Calculations on Rb$_2$MgGeBr$_6$ (space group P$\bar{3}$m1, trigonal) with DFT-HSE06 yield a calculated bandgap of 3.86 eV.
Calculations on Ta$_9$O$_{21}$(PO$_4$) (space group I$\bar{4}$, tetragonal) with DFT-HSE06 yield a calculated bandgap of 4.34 eV.
Calculations on Nb$_2$Sb$_3$S$_5$ (space group P$\bar{6}$m2, hexagonal) with vdW-DF-cx yield a calculated bandgap of 0.00 eV.
Calculations on BaGaH$_5$ (space group P2$_1$2$_1$2, orthorhombic) with DFT-r2SCAN yield a calculated bandgap of 2.45 eV.
Calculations on Ni$_2$ZrTe$_2$ (space group P$\bar{3}$m1, trigonal) with DFT-PBE yield a calculated bandgap of 0.00 eV.
Calculations on RbNa$_2$B$_3$O$_6$ (space group C2/c, monoclinic) with DFT-r2SCAN yield a calculated bandgap of 4.51 eV.
In experiments on SbSeBr (Pnma), the band gap is 1.84 eV (SbSI type). With HSE06+D3, we obtain for antimony selenobromide (space group Pnma, orthorhombic) a calculated bandgap of 1.81 eV.
With DFT-r2SCAN, we obtain for BaBiCuS3 (space group Cmcm) a calculated bandgap of 1.76 eV.